Relaxed structures from a DFT study of these cases:
- a 2-atom Mn cluster on bare InP(110)
- a single Mn adatom on bare InP(110)
- a 3-atom Mn cluster on bare InP(110)
- a 4-atom Mn cluster on bare InP(110)
- a 5-atom Mn cluster on bare InP(110)
- a 6-atom Mn cluster on bare InP(110)

They can include metastable forms and reference structures, such as a clean host or a free molecule. Learned potentials proposed many of the starting structures, and made any amorphous part.

A slab (In30Mn4P30, net moment 2 μB), relaxed in rev-vdW-DF2 with the first 24 atoms held:
64
Lattice="12.4857 0 0 0 11.7716 0 0 0 27.3" pbc="T T F"
P 2.081 1.657 2.001
P 6.243 1.657 2.001
P 10.405 1.657 2.001
P 2.081 7.543 2.001
P 6.243 7.543 2.001
P 10.405 7.543 2.001
In 0 0.414 2.651
In 4.162 0.414 2.651
In 8.324 0.414 2.651
In 0 6.3 2.651
In 4.162 6.3 2.651
In 8.324 6.3 2.651
In 2.081 2.927 4.232
In 6.243 2.927 4.232
In 10.405 2.927 4.232
In 2.081 8.813 4.232
In 6.243 8.813 4.232
In 10.405 8.813 4.232
P 0 4.406 4.312
P 4.162 4.406 4.312
P 8.324 4.406 4.312
P 0 10.292 4.312
P 4.162 10.292 4.312
P 8.324 10.292 4.312
P 10.386 7.128 6.185
P 6.244 7.243 6.294
In 0.02 0.064 6.445
In 4.154 0.064 6.445
In 8.306 0.069 6.407
P 10.401 1.542 6.41
P 6.23 1.562 6.424
P 2.099 7.383 6.422
P 2.08 1.593 6.486
In 0.075 5.797 6.46
In 4.122 5.766 6.522
In 8.276 5.673 6.551
In 10.487 8.681 8.078
In 6.285 8.683 8.323
P 8.478 10.314 8.479
P 12.474 10.34 8.549
In 10.21 2.852 8.634
In 6.189 2.981 8.605
P 12.369 4.362 8.594
In 2.207 8.779 8.584
P 4.242 10.403 8.592
In 2.14 3.013 8.705
P 8.264 4.52 8.815
P 4.166 4.585 8.766
Mn 10.516 10.687 9.997
In 12.424 6.353 10.165
Mn 5.886 10.685 10.317
P 10.477 1.239 10.648
P 6.194 1.367 10.643
Mn 8.299 9.191 10.625
P 10.485 8.171 10.691
In 3.802 0.397 10.946
P 1.906 7.729 10.926
P 6.114 8.382 10.869
Mn 0.127 9.354 10.893
P 2.021 2.117 11.128
In 8.284 0.085 11.29
In 0.345 0.209 11.345
In 4.253 5.975 11.333
In 8.013 6.045 11.299

A slab (In30Mn4P30), relaxed in PBEsol with the first 24 atoms held:
64
Lattice="12.4857 0 0 0 11.7716 0 0 0 27.3" pbc="T T F"
P 2.081 1.657 2.001
P 6.243 1.657 2.001
P 10.405 1.657 2.001
P 2.081 7.543 2.001
P 6.243 7.543 2.001
P 10.405 7.543 2.001
In 0 0.414 2.651
In 4.162 0.414 2.651
In 8.324 0.414 2.651
In 0 6.3 2.651
In 4.162 6.3 2.651
In 8.324 6.3 2.651
In 2.081 2.927 4.232
In 6.243 2.927 4.232
In 10.405 2.927 4.232
In 2.081 8.813 4.232
In 6.243 8.813 4.232
In 10.405 8.813 4.232
P 0 4.406 4.312
P 4.162 4.406 4.312
P 8.324 4.406 4.312
P 0 10.292 4.312
P 4.162 10.292 4.312
P 8.324 10.292 4.312
P 2.081 7.136 6.167
In 4.298 0.099 6.321
In 12.349 0.099 6.321
P 6.248 7.354 6.338
P 10.399 7.354 6.338
In 8.324 0.047 6.393
P 2.081 1.523 6.399
In 8.324 5.84 6.443
P 6.298 1.622 6.459
P 10.349 1.622 6.459
In 4.235 5.767 6.478
In 12.413 5.767 6.479
Mn 2.081 11.738 8.081
In 2.081 8.346 8.292
In 6.264 8.792 8.427
In 10.384 8.791 8.427
P 0.31 10.342 8.427
P 3.853 10.341 8.427
In 2.081 3.083 8.537
P 8.324 10.34 8.466
P 8.324 4.545 8.642
In 6.168 3.052 8.671
In 10.48 3.052 8.671
P 0.032 4.569 8.691
P 4.13 4.569 8.691
In 8.324 6.773 10.017
In 8.324 0.482 10.153
P 2.081 1.057 10.157
Mn 4.261 9.073 10.214
Mn 12.385 9.074 10.213
Mn 2.08 10.537 10.393
P 6.016 7.646 10.771
P 10.632 7.644 10.771
P 2.08 8.255 10.849
In 4.549 11.716 10.811
In 12.097 11.716 10.812
P 6.289 1.737 10.859
P 10.358 1.737 10.859
In 0.192 5.831 11.206
In 3.97 5.832 11.205

A slab (In30Mn4P30, net moment 10 μB), relaxed in rev-vdW-DF2 with the first 24 atoms held:
64
Lattice="12.4857 0 0 0 11.7716 0 0 0 27.3" pbc="T T F"
P 2.081 1.657 2.001
P 6.243 1.657 2.001
P 10.405 1.657 2.001
P 2.081 7.543 2.001
P 6.243 7.543 2.001
P 10.405 7.543 2.001
In 0 0.414 2.651
In 4.162 0.414 2.651
In 8.324 0.414 2.651
In 0 6.3 2.651
In 4.162 6.3 2.651
In 8.324 6.3 2.651
In 2.081 2.927 4.232
In 6.243 2.927 4.232
In 10.405 2.927 4.232
In 2.081 8.813 4.232
In 6.243 8.813 4.232
In 10.405 8.813 4.232
P 0 4.406 4.312
P 4.162 4.406 4.312
P 8.324 4.406 4.312
P 0 10.292 4.312
P 4.162 10.292 4.312
P 8.324 10.292 4.312
P 2.081 7.267 6.309
In 4.317 0.022 6.39
In 8.324 0.027 6.445
In 12.331 0.022 6.39
P 6.236 7.357 6.359
P 10.412 7.357 6.359
P 2.081 1.415 6.456
P 6.293 1.617 6.477
P 10.355 1.617 6.477
In 4.186 5.792 6.509
In 12.462 5.792 6.509
In 8.324 5.851 6.466
In 2.08 8.653 8.405
Mn 2.081 0.011 8.521
In 6.251 8.786 8.477
In 10.398 8.786 8.477
In 2.081 3.018 8.559
P 0.047 10.363 8.551
P 4.115 10.362 8.551
P 8.324 10.365 8.585
In 6.151 3.037 8.695
In 10.497 3.037 8.695
P 8.324 4.525 8.662
P 0.059 4.552 8.722
P 4.103 4.552 8.722
In 8.324 0.536 10.305
In 8.323 6.535 10.32
P 2.081 1.206 10.582
P 6 7.506 10.723
P 10.648 7.505 10.722
Mn 4.316 9.151 10.89
Mn 12.33 9.152 10.896
Mn 2.081 10.643 10.917
P 6.315 1.888 10.987
P 10.332 1.888 10.987
P 2.08 8.238 10.977
In 4.584 0.071 11.115
In 12.064 0.073 11.115
In 0.204 5.607 11.35
In 3.958 5.608 11.35

A slab (In30Mn5P30, net moment 3 μB), relaxed in r2SCAN+rVV10 with the first 24 atoms held:
65
Lattice="12.4857 0 0 0 11.7716 0 0 0 27.3" pbc="T T F"
P 2.081 1.657 2.001
P 6.243 1.657 2.001
P 10.405 1.657 2.001
P 2.081 7.543 2.001
P 6.243 7.543 2.001
P 10.405 7.543 2.001
In 0 0.414 2.651
In 4.162 0.414 2.651
In 8.324 0.414 2.651
In 0 6.3 2.651
In 4.162 6.3 2.651
In 8.324 6.3 2.651
In 2.081 2.927 4.232
In 6.243 2.927 4.232
In 10.405 2.927 4.232
In 2.081 8.813 4.232
In 6.243 8.813 4.232
In 10.405 8.813 4.232
P 0 4.406 4.312
P 4.162 4.406 4.312
P 8.324 4.406 4.312
P 0 10.292 4.312
P 4.162 10.292 4.312
P 8.324 10.292 4.312
P 10.384 1.364 6.26
P 2.113 1.478 6.367
P 6.234 1.514 6.399
In 4.176 5.878 6.431
In 8.258 5.936 6.374
In 0.063 5.958 6.356
P 2.126 7.434 6.409
P 6.216 7.437 6.423
In 8.251 11.723 6.41
In 0.045 11.761 6.386
P 10.404 7.386 6.459
In 4.193 11.711 6.469
In 10.374 2.864 8.233
In 2.198 2.983 8.414
P 12.463 4.431 8.414
P 0.072 10.268 8.449
In 6.129 2.952 8.529
P 8.33 4.469 8.478
P 8.271 10.206 8.48
P 4.165 4.579 8.602
In 2.263 8.835 8.588
In 10.435 8.867 8.61
In 6.074 8.761 8.658
P 4.195 10.497 8.662
Mn 10.407 5.724 8.946
In 0.04 0.337 10.106
In 8.185 0.343 10.056
P 10.4 1.633 10.584
Mn 12.16 3.442 10.748
P 10.425 7.363 10.696
P 1.862 1.911 10.759
P 6.517 1.952 10.856
Mn 8.601 3.383 10.861
In 0.393 6.133 10.858
P 6.075 7.684 10.94
P 2.176 7.83 10.859
In 7.868 6.004 11.023
In 4.095 6.059 10.956
In 4.24 11.718 11.27
Mn 2.376 4.078 11.714
Mn 10.405 5.162 11.806

A slab (In30Mn5P30, net moment 15 μB), relaxed in r2SCAN+rVV10 with the first 24 atoms held:
65
Lattice="12.4857 0 0 0 11.7716 0 0 0 27.3" pbc="T T F"
P 2.081 1.657 2.001
P 6.243 1.657 2.001
P 10.405 1.657 2.001
P 2.081 7.543 2.001
P 6.243 7.543 2.001
P 10.405 7.543 2.001
In 0 0.414 2.651
In 4.162 0.414 2.651
In 8.324 0.414 2.651
In 0 6.3 2.651
In 4.162 6.3 2.651
In 8.324 6.3 2.651
In 2.081 2.927 4.232
In 6.243 2.927 4.232
In 10.405 2.927 4.232
In 2.081 8.813 4.232
In 6.243 8.813 4.232
In 10.405 8.813 4.232
P 0 4.406 4.312
P 4.162 4.406 4.312
P 8.324 4.406 4.312
P 0 10.292 4.312
P 4.162 10.292 4.312
P 8.324 10.292 4.312
P 10.395 1.248 6.17
P 2.09 1.427 6.332
P 6.233 1.472 6.37
In 4.171 5.91 6.418
In 0.067 5.975 6.377
In 8.289 5.985 6.353
P 10.423 7.399 6.381
P 2.127 7.473 6.449
P 6.215 7.463 6.428
In 4.176 11.705 6.449
In 0.057 11.644 6.489
In 8.237 11.655 6.484
In 10.385 2.9 7.954
In 2.085 2.886 8.389
P 12.477 4.437 8.411
P 8.358 4.506 8.39
In 6.312 2.945 8.454
P 4.167 4.408 8.504
In 10.395 8.732 8.583
P 4.157 10.317 8.617
P 8.358 10.304 8.635
In 1.987 8.833 8.679
In 6.301 8.791 8.67
P 12.408 10.334 8.658
Mn 10.408 5.087 9.686
In 4.169 0.549 10.192
In 4.113 6.276 10.239
P 10.427 2.462 10.489
P 1.927 1.606 10.644
P 6.406 1.607 10.648
P 10.325 7.28 10.699
Mn 0.242 3.311 10.861
P 6.175 7.531 10.894
P 2.106 7.601 10.926
In 8.482 11.656 10.89
In 12.301 11.694 10.932
In 8.073 5.873 11.049
In 0.107 6.093 11.208
Mn 8.162 3.077 11.472
Mn 10.502 4.014 12.37
Mn 10.375 1.176 12.622

A slab (In30Mn5P30, net moment 5 μB), relaxed in r2SCAN+rVV10 with the first 24 atoms held:
65
Lattice="12.4857 0 0 0 11.7716 0 0 0 27.3" pbc="T T F"
P 2.081 1.657 2.001
P 6.243 1.657 2.001
P 10.405 1.657 2.001
P 2.081 7.543 2.001
P 6.243 7.543 2.001
P 10.405 7.543 2.001
In 0 0.414 2.651
In 4.162 0.414 2.651
In 8.324 0.414 2.651
In 0 6.3 2.651
In 4.162 6.3 2.651
In 8.324 6.3 2.651
In 2.081 2.927 4.232
In 6.243 2.927 4.232
In 10.405 2.927 4.232
In 2.081 8.813 4.232
In 6.243 8.813 4.232
In 10.405 8.813 4.232
P 0 4.406 4.312
P 4.162 4.406 4.312
P 8.324 4.406 4.312
P 0 10.292 4.312
P 4.162 10.292 4.312
P 8.324 10.292 4.312
P 6.258 1.294 6.202
P 2.08 1.473 6.355
P 10.409 1.492 6.362
In 8.352 5.903 6.419
In 12.475 5.896 6.427
In 4.137 5.964 6.382
P 2.046 7.434 6.422
P 6.263 7.367 6.361
P 10.42 7.429 6.433
In 4.122 11.701 6.43
In 12.476 11.758 6.413
In 8.393 11.682 6.451
In 6.247 2.732 8.193
In 2.103 2.985 8.381
P 4.266 4.438 8.421
In 10.382 2.941 8.453
P 8.233 4.407 8.499
P 4.251 10.224 8.471
P 12.482 4.473 8.581
In 6.291 8.637 8.584
In 2.105 8.871 8.583
In 10.359 8.863 8.607
P 8.265 10.301 8.557
P 12.483 10.409 8.567
Mn 6.229 4.909 10.107
In 0.015 0.615 10.189
In 0 6.45 10.258
P 2.338 1.594 10.624
P 10.24 1.624 10.689
Mn 3.886 3.542 10.689
P 6.259 7.272 10.719
In 4.394 11.432 10.694
P 6.109 2.414 10.786
In 8.28 11.591 10.807
Mn 8.462 3.321 10.891
P 1.976 7.85 10.89
P 10.467 7.766 10.892
In 8.639 6.046 11.126
In 3.858 6.202 11.078
Mn 3.999 1.748 12.547
Mn 6.33 0.607 12.592

A slab (In30Mn5P30, net moment 5 μB), relaxed in r2SCAN+rVV10 with the first 24 atoms held:
65
Lattice="12.4857 0 0 0 11.7716 0 0 0 27.3" pbc="T T F"
P 2.081 1.657 2.001
P 6.243 1.657 2.001
P 10.405 1.657 2.001
P 2.081 7.543 2.001
P 6.243 7.543 2.001
P 10.405 7.543 2.001
In 0 0.414 2.651
In 4.162 0.414 2.651
In 8.324 0.414 2.651
In 0 6.3 2.651
In 4.162 6.3 2.651
In 8.324 6.3 2.651
In 2.081 2.927 4.232
In 6.243 2.927 4.232
In 10.405 2.927 4.232
In 2.081 8.813 4.232
In 6.243 8.813 4.232
In 10.405 8.813 4.232
P 0 4.406 4.312
P 4.162 4.406 4.312
P 8.324 4.406 4.312
P 0 10.292 4.312
P 4.162 10.292 4.312
P 8.324 10.292 4.312
P 6.214 7.18 6.203
P 6.237 1.458 6.332
In 0.029 0.013 6.417
In 4.127 0.005 6.422
In 8.346 0.039 6.404
P 2.079 1.538 6.428
P 10.426 1.535 6.403
In 8.363 5.835 6.428
In 0.043 5.882 6.432
P 2.1 7.4 6.378
P 10.421 7.354 6.354
In 4.081 5.769 6.475
In 6.233 8.648 8.164
In 6.112 2.831 8.449
In 10.454 3.115 8.415
In 10.385 8.813 8.429
P 8.247 10.307 8.44
P 4.243 10.314 8.531
P 12.484 10.325 8.539
In 2.128 3.002 8.583
P 4.197 4.472 8.626
P 8.206 4.472 8.638
P 0.054 4.576 8.593
In 2.085 8.733 8.56
Mn 6.294 10.798 10.011
In 0.107 0.51 10.169
Mn 8.149 6.305 10.288
P 6.399 1.406 10.626
P 10.225 7.495 10.594
P 10.475 1.886 10.727
Mn 8.219 3.024 10.695
P 2.315 7.422 10.727
P 6.341 8.003 10.671
In 0.099 6.073 10.839
P 2.068 1.832 10.878
Mn 4.102 9.025 10.924
Mn 8.496 9.075 10.887
In 3.86 0.043 11.147
In 8.765 11.76 11.065
In 4.419 5.553 11.166
In 10.292 4.685 11.889

A slab (In30Mn5P30, net moment 5 μB), relaxed in r2SCAN+rVV10 with the first 24 atoms held:
65
Lattice="12.4857 0 0 0 11.7716 0 0 0 27.3" pbc="T T F"
P 2.081 1.657 2.001
P 6.243 1.657 2.001
P 10.405 1.657 2.001
P 2.081 7.543 2.001
P 6.243 7.543 2.001
P 10.405 7.543 2.001
In 0 0.414 2.651
In 4.162 0.414 2.651
In 8.324 0.414 2.651
In 0 6.3 2.651
In 4.162 6.3 2.651
In 8.324 6.3 2.651
In 2.081 2.927 4.232
In 6.243 2.927 4.232
In 10.405 2.927 4.232
In 2.081 8.813 4.232
In 6.243 8.813 4.232
In 10.405 8.813 4.232
P 0 4.406 4.312
P 4.162 4.406 4.312
P 8.324 4.406 4.312
P 0 10.292 4.312
P 4.162 10.292 4.312
P 8.324 10.292 4.312
P 10.41 7.309 6.303
In 0.041 0.026 6.397
In 8.277 0.024 6.407
P 2.126 1.492 6.351
P 6.211 1.516 6.412
P 10.403 1.466 6.366
In 4.143 5.84 6.441
In 0.056 5.884 6.412
In 8.281 5.894 6.395
P 2.102 7.402 6.422
P 6.203 7.368 6.355
In 4.176 11.726 6.438
In 10.435 8.973 8.183
In 10.372 2.944 8.432
In 6.233 8.815 8.44
In 2.129 2.881 8.476
P 0.033 4.419 8.532
P 8.332 4.457 8.456
P 8.299 10.357 8.524
P 12.472 10.421 8.485
In 6.35 2.862 8.615
P 4.224 4.393 8.577
In 1.947 8.801 8.597
P 4.109 10.275 8.562
In 4.282 0.433 10.222
In 4.074 6.353 10.206
P 10.4 7.686 10.404
P 1.97 1.455 10.691
Mn 0.122 2.981 10.738
In 8.242 5.734 10.697
P 6.334 7.486 10.704
P 10.427 1.895 10.807
In 0.01 5.904 10.81
Mn 8.315 8.983 10.769
In 8.423 0.013 10.943
P 6.359 1.649 10.871
P 1.987 7.562 10.858
In 12.373 11.519 10.906
Mn 10.28 4.157 11.738
Mn 10.62 9.607 12.067
Mn 10.15 6.833 12.648

A slab (In30Mn5P30, net moment 5 μB), relaxed in r2SCAN+rVV10 with the first 24 atoms held:
65
Lattice="12.4857 0 0 0 11.7716 0 0 0 27.3" pbc="T T F"
P 2.081 1.657 2.001
P 6.243 1.657 2.001
P 10.405 1.657 2.001
P 2.081 7.543 2.001
P 6.243 7.543 2.001
P 10.405 7.543 2.001
In 0 0.414 2.651
In 4.162 0.414 2.651
In 8.324 0.414 2.651
In 0 6.3 2.651
In 4.162 6.3 2.651
In 8.324 6.3 2.651
In 2.081 2.927 4.232
In 6.243 2.927 4.232
In 10.405 2.927 4.232
In 2.081 8.813 4.232
In 6.243 8.813 4.232
In 10.405 8.813 4.232
P 0 4.406 4.312
P 4.162 4.406 4.312
P 8.324 4.406 4.312
P 0 10.292 4.312
P 4.162 10.292 4.312
P 8.324 10.292 4.312
P 6.284 1.464 6.35
P 2.068 7.31 6.304
In 4.182 0.022 6.408
In 12.416 0.02 6.404
P 2.063 1.462 6.363
P 10.374 1.549 6.416
In 8.37 5.84 6.44
In 4.195 5.896 6.396
In 12.423 5.878 6.415
P 6.285 7.351 6.362
P 10.388 7.418 6.414
In 8.367 11.731 6.435
In 1.991 8.967 8.189
In 2.002 2.942 8.423
In 6.284 2.883 8.449
In 6.214 8.813 8.435
P 4.17 4.398 8.472
P 12.474 4.493 8.528
P 4.139 10.346 8.506
P 12.46 10.441 8.52
P 8.356 4.392 8.576
In 10.499 8.81 8.595
P 8.327 10.275 8.555
In 10.504 2.863 8.652
In 8.406 0.436 10.214
In 8.356 6.359 10.198
P 2.124 7.686 10.415
Mn 4.253 3.011 10.63
P 6.13 1.532 10.71
P 6.114 7.494 10.719
Mn 4.161 8.98 10.726
P 2.094 1.911 10.81
In 4.136 5.823 10.754
In 12.342 5.834 10.793
P 10.512 1.585 10.876
P 10.437 7.565 10.85
In 0.033 11.626 10.943
In 3.982 11.722 10.944
Mn 1.9 4.18 11.729
Mn 1.791 9.647 12.035
Mn 1.999 6.838 12.672

A slab (In30Mn5P30, net moment 5 μB), relaxed in r2SCAN+rVV10 with the first 24 atoms held:
65
Lattice="12.4857 0 0 0 11.7716 0 0 0 27.3" pbc="T T F"
P 2.081 1.657 2.001
P 6.243 1.657 2.001
P 10.405 1.657 2.001
P 2.081 7.543 2.001
P 6.243 7.543 2.001
P 10.405 7.543 2.001
In 0 0.414 2.651
In 4.162 0.414 2.651
In 8.324 0.414 2.651
In 0 6.3 2.651
In 4.162 6.3 2.651
In 8.324 6.3 2.651
In 2.081 2.927 4.232
In 6.243 2.927 4.232
In 10.405 2.927 4.232
In 2.081 8.813 4.232
In 6.243 8.813 4.232
In 10.405 8.813 4.232
P 0 4.406 4.312
P 4.162 4.406 4.312
P 8.324 4.406 4.312
P 0 10.292 4.312
P 4.162 10.292 4.312
P 8.324 10.292 4.312
P 2.092 1.397 6.309
P 6.22 1.365 6.267
P 10.413 1.439 6.311
In 4.314 5.928 6.349
In 8.333 5.947 6.416
In 12.332 5.944 6.363
P 2.092 7.32 6.429
P 6.288 7.499 6.441
In 8.339 11.704 6.447
In 12.48 11.719 6.43
P 10.352 7.517 6.463
In 4.151 11.632 6.526
In 6.336 2.932 8.193
In 2.02 2.858 8.338
In 10.393 2.896 8.376
P 4.142 4.413 8.428
P 8.384 4.482 8.456
P 12.481 4.534 8.509
Mn 2.141 5.929 8.542
In 2.119 8.949 8.507
P 0.034 10.368 8.527
In 6.155 8.817 8.707
In 10.432 8.923 8.685
P 8.271 10.408 8.657
P 4.153 10.438 8.766
In 8.386 0.698 10.189
Mn 7.011 4.7 10.478
P 10.712 1.562 10.596
P 2.204 7.23 10.552
P 6.487 2.295 10.722
P 6.567 7.225 10.66
Mn 4.298 3.208 10.761
P 1.988 2.405 10.884
Mn 12.186 3.434 10.909
In 0.283 11.542 10.938
In 12.24 6.255 11.147
P 10.61 8.13 11.081
Mn 2.067 4.803 11.18
In 4.497 6.009 11.2
In 8.994 6.203 11.448
In 3.537 11.59 11.398

A slab (In30Mn5P30, net moment 5 μB), relaxed in r2SCAN+rVV10 with the first 24 atoms held:
65
Lattice="12.4857 0 0 0 11.7716 0 0 0 27.3" pbc="T T F"
P 2.081 1.657 2.001
P 6.243 1.657 2.001
P 10.405 1.657 2.001
P 2.081 7.543 2.001
P 6.243 7.543 2.001
P 10.405 7.543 2.001
In 0 0.414 2.651
In 4.162 0.414 2.651
In 8.324 0.414 2.651
In 0 6.3 2.651
In 4.162 6.3 2.651
In 8.324 6.3 2.651
In 2.081 2.927 4.232
In 6.243 2.927 4.232
In 10.405 2.927 4.232
In 2.081 8.813 4.232
In 6.243 8.813 4.232
In 10.405 8.813 4.232
P 0 4.406 4.312
P 4.162 4.406 4.312
P 8.324 4.406 4.312
P 0 10.292 4.312
P 4.162 10.292 4.312
P 8.324 10.292 4.312
P 10.404 1.229 6.144
P 2.088 1.45 6.344
P 6.231 1.454 6.346
In 4.162 5.91 6.418
In 0.048 5.976 6.379
In 8.28 5.975 6.379
P 10.407 7.392 6.374
P 2.117 7.464 6.442
P 6.208 7.461 6.44
In 4.16 11.711 6.444
In 0.074 11.647 6.482
In 8.243 11.651 6.479
In 10.412 2.856 7.94
In 2.076 2.901 8.417
In 6.261 2.904 8.422
P 8.368 4.439 8.411
P 12.449 4.444 8.421
P 4.165 4.424 8.517
In 10.404 8.731 8.57
P 8.377 10.315 8.621
P 12.425 10.321 8.63
P 4.16 10.353 8.62
In 2.008 8.839 8.665
In 6.306 8.835 8.661
Mn 10.398 4.947 9.765
In 4.167 0.605 10.186
In 4.153 6.314 10.247
P 10.417 2.336 10.465
P 10.389 7.247 10.639
P 1.908 1.623 10.67
P 6.425 1.626 10.669
Mn 0.18 3.313 10.805
Mn 8.172 3.295 10.867
P 2.128 7.622 10.907
P 6.18 7.622 10.905
In 8.464 11.628 10.9
In 12.34 11.634 10.921
In 0.173 6.042 11.135
In 8.117 6.022 11.118
Mn 10.422 3.85 12.485
Mn 10.384 1.055 12.598

A slab (In30Mn5P30, net moment 3 μB), relaxed in r2SCAN+rVV10 with the first 24 atoms held:
65
Lattice="12.4857 0 0 0 11.7716 0 0 0 27.3" pbc="T T F"
P 2.081 1.657 2.001
P 6.243 1.657 2.001
P 10.405 1.657 2.001
P 2.081 7.543 2.001
P 6.243 7.543 2.001
P 10.405 7.543 2.001
In 0 0.414 2.651
In 4.162 0.414 2.651
In 8.324 0.414 2.651
In 0 6.3 2.651
In 4.162 6.3 2.651
In 8.324 6.3 2.651
In 2.081 2.927 4.232
In 6.243 2.927 4.232
In 10.405 2.927 4.232
In 2.081 8.813 4.232
In 6.243 8.813 4.232
In 10.405 8.813 4.232
P 0 4.406 4.312
P 4.162 4.406 4.312
P 8.324 4.406 4.312
P 0 10.292 4.312
P 4.162 10.292 4.312
P 8.324 10.292 4.312
P 10.372 7.187 6.2
In 8.434 0.067 6.335
P 6.244 7.264 6.28
In 4.07 0.031 6.403
In 0.051 0.085 6.405
P 10.446 1.573 6.407
In 0.035 5.81 6.439
P 2.079 7.353 6.351
P 6.247 1.531 6.484
P 2.093 1.625 6.486
In 8.28 5.728 6.502
In 4.13 5.821 6.463
In 10.501 8.665 8.146
In 6.242 8.672 8.331
P 8.368 10.339 8.433
P 12.47 10.341 8.44
Mn 6.281 0.002 8.482
P 12.386 4.433 8.538
In 2.105 8.762 8.463
P 4.215 10.351 8.544
In 10.282 2.935 8.611
In 2.059 3.032 8.73
In 6.245 3.122 8.663
P 4.133 4.584 8.671
P 8.325 4.585 8.742
Mn 10.472 10.845 9.917
P 6.02 1.274 10.482
In 12.238 6.105 10.529
P 10.292 1.403 10.648
P 10.54 8.279 10.7
In 4.12 6.266 10.794
P 1.835 7.652 10.755
P 6.125 8.082 10.806
Mn 8.268 9.103 10.849
Mn 5.445 10.442 10.807
Mn 0.227 9.487 10.918
P 1.886 2.272 11.13
In 8.151 0.088 11.264
In 0.154 0.437 11.296
In 8.611 5.873 11.292
In 3.495 0.374 11.433

A slab (In30Mn5P30, net moment 5 μB), relaxed in PBEsol with the first 24 atoms held:
65
Lattice="12.4857 0 0 0 11.7716 0 0 0 27.3" pbc="T T F"
P 2.081 1.657 2.001
P 6.243 1.657 2.001
P 10.405 1.657 2.001
P 2.081 7.543 2.001
P 6.243 7.543 2.001
P 10.405 7.543 2.001
In 0 0.414 2.651
In 4.162 0.414 2.651
In 8.324 0.414 2.651
In 0 6.3 2.651
In 4.162 6.3 2.651
In 8.324 6.3 2.651
In 2.081 2.927 4.232
In 6.243 2.927 4.232
In 10.405 2.927 4.232
In 2.081 8.813 4.232
In 6.243 8.813 4.232
In 10.405 8.813 4.232
P 0 4.406 4.312
P 4.162 4.406 4.312
P 8.324 4.406 4.312
P 0 10.292 4.312
P 4.162 10.292 4.312
P 8.324 10.292 4.312
P 2.146 1.514 6.347
P 10.402 7.305 6.298
In 0.066 0.06 6.364
P 6.221 1.483 6.388
P 10.406 1.462 6.363
In 4.132 5.848 6.428
In 0.062 5.899 6.398
In 8.252 5.916 6.375
P 2.1 7.422 6.426
P 6.182 7.39 6.36
In 4.174 11.725 6.43
In 8.292 11.769 6.421
In 10.505 9.034 8.11
In 10.37 2.965 8.411
P 8.289 4.411 8.385
In 2.118 2.903 8.472
P 4.233 4.379 8.54
P 0.029 4.453 8.527
In 6.174 8.83 8.456
P 0.022 10.496 8.469
In 6.321 2.811 8.58
In 1.942 8.815 8.61
P 4.081 10.309 8.569
P 8.299 10.312 8.569
In 4.146 6.368 10.124
In 4.187 0.505 10.205
P 10.806 7.948 10.414
Mn 8.464 8.636 10.373
Mn 0.059 3.052 10.526
In 8.167 5.622 10.62
P 1.872 1.539 10.723
P 6.392 7.489 10.71
In 8.412 0.004 10.931
P 6.336 1.634 10.853
P 10.414 2.104 10.855
In 0.108 5.949 10.883
P 2.089 7.577 10.858
In 12.236 11.635 10.887
Mn 10.435 4.382 11.552
Mn 10.27 9.787 11.675
Mn 9.802 7.028 12.189

A slab (In30Mn5P30, net moment 5 μB), relaxed in rev-vdW-DF2 with the first 24 atoms held:
65
Lattice="12.4857 0 0 0 11.7716 0 0 0 27.3" pbc="T T F"
P 2.081 1.657 2.001
P 6.243 1.657 2.001
P 10.405 1.657 2.001
P 2.081 7.543 2.001
P 6.243 7.543 2.001
P 10.405 7.543 2.001
In 0 0.414 2.651
In 4.162 0.414 2.651
In 8.324 0.414 2.651
In 0 6.3 2.651
In 4.162 6.3 2.651
In 8.324 6.3 2.651
In 2.081 2.927 4.232
In 6.243 2.927 4.232
In 10.405 2.927 4.232
In 2.081 8.813 4.232
In 6.243 8.813 4.232
In 10.405 8.813 4.232
P 0 4.406 4.312
P 4.162 4.406 4.312
P 8.324 4.406 4.312
P 0 10.292 4.312
P 4.162 10.292 4.312
P 8.324 10.292 4.312
P 10.408 7.312 6.329
In 0.054 0.033 6.415
P 2.135 1.512 6.378
P 6.217 1.5 6.429
P 10.403 1.47 6.399
In 0.065 5.876 6.447
In 8.266 5.893 6.422
P 6.193 7.387 6.388
In 4.136 5.835 6.469
P 2.102 7.426 6.462
In 4.172 11.716 6.469
In 8.284 11.761 6.461
In 10.487 9.012 8.193
In 2.116 2.878 8.537
In 10.373 2.947 8.491
P 8.313 4.452 8.498
In 6.183 8.8 8.516
P 4.234 4.377 8.609
P 0.033 4.454 8.622
P 4.086 10.302 8.633
P 8.291 10.323 8.646
P 0.003 10.5 8.565
In 6.354 2.813 8.658
In 1.927 8.805 8.676
In 4.243 0.468 10.334
In 4.098 6.336 10.26
P 10.667 7.814 10.49
Mn 8.407 8.706 10.561
Mn 0.071 3.038 10.677
P 1.929 1.557 10.844
In 8.104 5.594 10.818
P 6.34 7.511 10.842
P 6.365 1.674 10.983
P 10.42 2.058 10.955
In 0.114 5.916 11.038
P 2.061 7.617 10.987
In 12.344 11.585 11.064
In 8.418 11.747 11.092
Mn 10.4 4.333 11.737
Mn 10.366 9.712 11.833
Mn 9.773 7.038 12.44
